DFT results

Q: What does r2SCAN+rVV10 give for La$_8$AuAs$_3$Te$_4$ (R$\bar{3}$m)?
A: The NN La–As separation is 3.05 Å, the NN La–Au separation is 3.08 Å and the NN La–Te separation is 3.25 Å.

Task: estimate the DFT (r2SCAN) result for SrPrIO$_6$ (P$\bar{3}$1c).
Answer: NN I–O separation 1.89 Å, NN Pr–O separation 2.41 Å and NN Sr–O separation 2.56 Å

Q: What does DFT (r2SCAN) give for Ba$_2$PtAg (P2$_1$/m)?
A: The NN Pt–Ag separation is 2.93 Å and the NN Ba–Pt separation is 3.29 Å.

Task: estimate the DFT (r2SCAN) result for Dy$_2$CuGe$_6$ (Amm2).
Answer: NN Cu–Ge separation 2.31 Å, d$_{NN}$(Ge–Ge) 2.46 Å and NN Dy–Ge separation 2.98 Å